TlPbBr₃ (Cmcm), Se incorporated on the Br sublattice (Se_Br) (2-fold site), 1-in-18 replacement; BLYP; net spin moment of the cell: 1 μB; largest spin moment on one atom: 0.796 μB
LiBC₂O₄F₂ (Cmcm), Cl incorporated on the O sublattice (Cl_O) (site 1 of 2), 1-in-16 replacement; DFT-PBEsol; net spin moment of the cell: 1 μB; largest spin moment on one atom: 0.174 μB
rhombohedral barium bismuthate, Cu incorporated on the Bi sublattice (Cu_Bi) (site 2 of 2), 1-in-6 replacement; DFT-r2SCAN (remark: doubtful: the moment doesn't fit the electron count, so bands are partly filled on this k-mesh); net spin moment of the cell: 0.771 μB; largest spin moment on one atom: 0.606 μB
KNaLaTaO₅ (P4/nmm), Mo incorporated on the Ta sublattice (Mo_Ta), 1-in-4 replacement; TASK; net spin moment of the cell: 1 μB; largest spin moment on one atom: 0.878 μB